Formula; Symmetry; Theory; Result
SrAl2O(BO3)2; R-3c; r²SCAN; "me* (∥ ab) 0.57 m_0; electron effective mass me* along the c direction 0.51 m_0"
KTl2CdCl5; Immm; r2SCAN+rVV10; "electron effective mass me* along the c direction 0.28 m_0; electron mass parallel to the b-axis 0.42 m_0; electron effective mass me* along the a direction 0.54 m_0"
trigonal Tl6SeS2; P31m; r2SCAN+rVV10; "me* (∥ ab) 0.47 m_0; electron effective mass me* along the c direction 0.62 m_0"
C38H30CuN4O4; P-1; r2SCAN+rVV10; me* at 8° from b 39 m_0